First-principles data

DFT-HSE06 run on CuCd2InS4 in I-42m finished: computed band gap = 1.46 eV
DFT-r2SCAN run on anti-CdI2-type tantalum hemicarbide, face: (0 1 1), rich: C finished: E_surf of the energetically preferred (011) termination in the C-rich limit = 2.69 J/m², work function Φ of the lowest-energy (011) surface termination at the C-rich limit = 4.46 eV
DD-RSH-CAM with spin-orbit coupling run on BiTa3O9 in Pnma finished: computed band gap = 4.69 eV
DFT-r2SCAN run on Mn6Co5Ge(001) surface in Cmmm finished: surface energy γ = 1.92 J/m²
DFT-HSE06 run on calcium amidoborane in C2 finished: computed band gap = 5.18 eV
DFT-r2SCAN run on RbBaPS4 in Pnma finished: total magnetic moment per atom = 0.00 Bohr magnetons per atom
DFT-r2SCAN run on Zr4NbGa3(211) surface in I4/mcm finished: work function Φ = 3.36 eV
DFT-r2SCAN run on Zr2RuOs in Fm-3m finished: atomic volume = 17.4 A^3/atom
r2SCAN+rVV10 run on La5SnSe4 in I4/m finished: bulk elastic modulus = 68 GPa
DFT-HSE06 run on Zn7Be8NiS16 in P1 finished: computed band gap = 2.47 eV
DFT-r2SCAN run on wurtz-kesterite Li2ZnSnS4 finished: total magnetic moment per atom = 0.00 Bohr magnetons per atom
DFT-r2SCAN run on Cu16Zn7MnSn8S32 in I-4 finished: elastic shear modulus = 31 GPa, modulus of elasticity = 83 GPa
DFT-r2SCAN run on monoclinic Gd2MoO6(221) surface finished: surface energy γ = 0.89 J/m²
DFT-HSE06 run on InGa7O12 in P-1 finished: computed band gap with SOC = 3.93 eV, theoretical density = 6.02 g cm⁻³, energy relative to competing phases = 7 meV atom⁻¹
DFT-r2SCAN run on lithium zinc arsenide in P4/nmm, elements: metals finished: ΔE for the lowest-energy site swap of two unlike atoms = 0.55 eV
DFT-r2SCAN run on VOs in Pm-3m finished: maximum atomic magnetic moment μ_max = 0.82 μB, magnetisation μ0M = 0.31 T, absolute DOS spin polarization at EF = 65 %, energy advantage of parallel spin alignment over the best alternative arrangement = 41.3 meV per magnetic atom